Simulation summary

Crystal  Symmetry  Case  Method  Remark  Result
step in which adsorbed MoO2Cl2 and adsorbed SiH3 react to give adsorbed MoO2Cl and adsorbed SiH3Cl on Si-terminated tetragonal MoSi2(112)  -  -  harmonic transition-state theory on r²SCAN+rVV10//rev-vdW-DF2  the same calculation in rev-vdW-DF2 missed its lab check on barriers; the surface itself rearranges; only an estimate, as no saddle converged  log10 of the backward rate constant in s⁻¹ (300 °C, per site at unit coverages) -18.0
SiCl3I(ads) → SiCl3(ads) + I(ads) on Si-terminated RhSi(011) (MnP type, axes b < a < c)  -  -  harmonic transition-state theory on RPBE//rev-vdW-DF2  only an estimate, as no saddle converged; the reactant is unbound in this method, so this means little  log10 of the forward rate constant in s⁻¹ (200 °C) 8.2; log10 of the forward rate constant in s⁻¹ (300 °C) 9.0; log10 of the forward rate constant in s⁻¹ (400 °C) 9.6
gaseous TiF4(NHMe2)  -  -  PBE0-D3(BJ)  -  dipole moment 5.39 D; HOMO energy -8.86 eV; theoretical HOMO-LUMO gap 6.65 eV; zero-point energy 277.3 kJ/mol; standard entropy at 298 K 422 J/(mol K); harmonic wavenumber of the strongest infrared band 754 cm-1
gas-phase dissociation SiMe3Cl⁺ → SiMe2Cl + CH3⁺  -  -  ωB97M-V//ωB97X-D3(BJ)  not checked against measurements  dissociation energy at 0 K 4.00 eV
(2×1)-reconstructed Ge(100) surface with each dimer atom capped by a single H  -  band of the symmetric Si-C stretch of CH3 bonded to Si (one mode per cell) at the reacting site after the step Ge-H* + SiMe3(NMe2) → Ge-SiMe3* + HNMe2, slab model with a cell area of 1.3 nm²  DFT-PBEsol  the product may have lower forms  mean length of the stretching bonds 1.875 Å
short-circuited TiN(111)/Hf0.5Zr0.5O2(001)/TiN(111) capacitor with a polar Pca2_1 film and Ti-terminated electrodes  -  8 cation planes thick, ordered alloy, rock-salt TiN strained to fit the film, abrupt single-domain model, polarization counted from cubic fluorite, with 1/2 O added for each outermost cation at its top interface, polarized toward the top interface, at the interface that the polarization points away from  r²SCAN+rVV10  not checked against measurements  distance from the film's outermost cations to the electrode's first plane 2.77 Å; buckling of the electrode's first plane 0.17 Å; Bader charge of the nearer half of the electrode 6.14 e/nm²; mean Bader charge of the film's outermost O -1.40 e; greatest height of the film's O beyond its outermost cations 1.66 Å
bare Cu(111)  -  reaction [C8H17S]* + Ru(tmm)(CO)3 → [C8H17S]Ru(tmm)(CO)2* + CO (Ru(tmm)(CO)3 = tricarbonyl(trimethylenemethane)ruthenium) at a full inhibitor layer of 1-octanethiol (bound by OctSH → C8H17S* + ½ H2; 6.1 per nm²), 1.48 nm² cell  r²SCAN+rVV10  not checked against measurements; from a constrained structure, not a true saddle  transition-state energy (relative to the separated reactants) 9.09 eV; activation barrier (from the adsorbed state) 9.40 eV
triclinic ordered Hf0.5Zr0.5O2  #2  P_{i} defect, chemically ordered alloy  r²SCAN with HSE06 band edges  a lower state may be missing; an unsure finite-size correction; the host's gap may be too narrow  transition level above valence band (+5/+3) 1.80 eV; transition level below conduction band (+5/+3) 3.58 eV
formation of CH3COOH and Si(OH)2(GeH3)2 from CH3C(O)OOH and SiH(OH)(GeH3)2 in aqueous solution  -  undissociated solutes at 1 mol L⁻¹ in pure water, no explicit solvent molecules  ωB97M-V/SMD//B3LYP-D4  checked against only a few measurements  Gibbs energy of reaction at 25 °C -437.0 kJ/mol; electronic energy of reaction -444.4 kJ/mol
one Pd atom on unsupported monolayer 1H-MoS2 with a 21.8° tilt boundary of pentagon-heptagon pairs, Mo-Mo bonded  -  as adsorbed  r²SCAN+rVV10  this method missed its lab check  distance from the sheet's mid-plane 1.43 Å
acid ionization of [In(H2O)6]³⁺ in water to H⁺ and the conjugate base [In(OH)(H2O)5]²⁺  -  -  PBE0-D3(BJ)/SMD//B3LYP-D4 with no outer waters and a literature proton hydration energy  the same calculation in ωB97M-V/SMD missed its lab check; the method's mean absolute error on like measurements is 4.1 log units  pKa at 25 °C 0.1
gas-phase reaction Hf(CH3)2Cp2 + Si(OH)(OSiH3)3 → Hf(CH3)Cp2(OH) + Si(CH3)(OSiH3)3  -  second reactant: a molecular model of a lone silanol; surface modeled: silica  transition-state theory with Eckart tunneling on r²SCAN-D4//ωB97X-D3(BJ)  not checked against measurements  log10 of the rate constant in cm³ molecule⁻¹ s⁻¹ (100 °C, high-pressure limit) -28.1; log10 of the rate constant in cm³ molecule⁻¹ s⁻¹ (200 °C, high-pressure limit) -26.3; log10 of the rate constant in cm³ molecule⁻¹ s⁻¹ (300 °C, high-pressure limit) -25.0; log10 of the rate constant in cm³ molecule⁻¹ s⁻¹ (400 °C, high-pressure limit) -24.1
gaseous CuCp(CO)  -  name: carbonyl(cyclopentadienyl)copper  r²SCAN-D4//ωB97X-D3(BJ)  not checked against measurements  vertical ionization energy 8.05 eV; adiabatic ionization energy 7.96 eV
amorphous InGaZnO4 quenched at 270 K/ps  -  Ga atom (neighbours O at 1.79, 1.83, 1.85 and 1.99 Å; nearest metal Ga at 2.72 Å; 3.15 Å from the defect) at an O vacancy (charge +2; the missing O was bonded to 2 In and 1 Ga; nearest metals In at 2.6 Å, In at 2.6 Å, Zn at 2.8 Å, In at 2.9 Å and Ga at 3.1 Å)  r²SCAN ΔSCF  not checked against measurements; a learned potential made the glass; without the cell's charged background, about 0.2 eV higher per unit of positive charge  core-level Ga 2p binding-energy shift (relative to its element's mean in the defect-free film) 0.87 eV
*SiHI2 → *SiHI + *I on the Ni/Si-terminated NiSi(111) facet  -  -  harmonic transition-state theory on optB88-vdW//rev-vdW-DF2  the same calculation in rev-vdW-DF2 missed its lab check on barriers  log10 of the forward rate constant in s⁻¹ (200 °C) 11.8; log10 of the forward rate constant in s⁻¹ (300 °C) 12.0; log10 of the forward rate constant in s⁻¹ (400 °C) 12.1; log10 of the backward rate constant in s⁻¹ (300 °C, per site at unit coverages) 6.1
decomposition of adsorbed C2H5 to adsorbed CH3 and adsorbed CH2 on N/Ti-terminated TiN(100)  -  -  rev-vdW-DF2  not checked against measurements  reaction energy (each species adsorbed separately) 1.28 eV
B20 GaPt  -  after r2SCAN structural relaxation  LAK + Boltzmann transport with a constant relaxation time  the same calculation in r2SCAN missed its lab check on Hall coefficients for a constant mean free path  ordinary weak-field Hall coefficient at 295 K (negative if electron-like) 7.01 ×10⁻¹⁰ m³/C
gas-phase negative ion formation via e⁻ + BH2 → BH⁻ + H  -  -  ωB97M-V//ωB97X-D3(BJ)  not checked against measurements  thermochemical threshold energy at 0 K 3.32 eV
reaction Ru(cymene)(chd)* → Ru(cymene)* + chd* on Ru(10-15)  -  chd: 1,3-cyclohexadiene, cymene: p-cymene  r²SCAN+rVV10//rev-vdW-DF2  the same calculation in rev-vdW-DF2 missed its lab check  activation barrier from the adsorbed reactant 0.54 eV; energy of the transition state relative to the gas-phase reactant -5.86 eV
(Ca, Ti)-codoped w-GaN with Ca on 25% and Ti on 25% of cation sites  -  relaxed lattice parameters and positions (zero stress), one Ga24Ca12Ti12N48 SQS, no configurational averaging  DFT-PBEsol  not checked against measurements  static permittivity perpendicular to c (at fixed strain) 12.89; static permittivity along c (at fixed strain) 15.16
isolated TiO2(112) slab of 6 cation layers cleaved from bulk anatase (I41/amd)  -  HCl adsorbed on both faces, 1 per 29 Å² on each  HSE06 on r²SCAN+rVV10 geometries  not checked against measurements; sensitive to the arrangement of H  magnitude of the difference between its faces' vacuum levels 0.01 eV; change in ionisation energy from the bare film (from the bulk band edge, mean of both faces) 0.57 eV
Si0.5Ge0.5(100)-(2×1), with one H on each dimer atom, then modified (H replaced by F: 3.3 per nm²)  -  recoil ejection of F from the surface, outermost F atom with 1 F-Si bond to the surface, recoil along the outward surface normal, 1.22 nm² cell, 0 K  DFT-r2SCAN  -  length of its F-Si bond to the surface (before the kick) 1.62 Å; Bader charge of the kicked F (before the kick) -0.86 e
amorphous In-Ga-Zn-O (In:Ga:Zn = 5:1:6)  -  O atom (bonded to 2 In and 1 Zn; 2.95 Å from the defect) at interstitial H (charge -1; as H on metal; nearest metals In at 1.9 Å, In at 2.0 Å, In at 2.2 Å, Zn at 2.9 Å and In at 3.5 Å)  LAK on r²SCAN geometries  such values missed their lab check; a learned potential made the glass; usually not the lowest form at this charge; includes a lasting rearrangement of the glass  quadrupole coupling C_Q of ¹⁷O 4.49 MHz
AlN(0001) surface with 3/4 of the topmost Al atoms terminated by NH2 and the remaining 1/4 by NH3  -  Cl atom (in Cl3Si; bonded to Si; one of 3 alike) of reacted SiCl4 (split into Cl3H2NSi (with NH2 from the slab, with no bond to the surface) and Cl (on Al)), adsorption density 1.00 nm⁻²  r²SCAN ΔSCF on r²SCAN+rVV10 geometries  its lab check passed, but had no case like this; the slab has an unscreened polarization field; the slab's own field lowers the top's lines by roughly 0.55 eV against the substrate's; other products may be lower  core-level Cl 2p3/2 binding energy (from the vacuum level of the adsorbate-free surface, calibrated to one measured line) 204.71 eV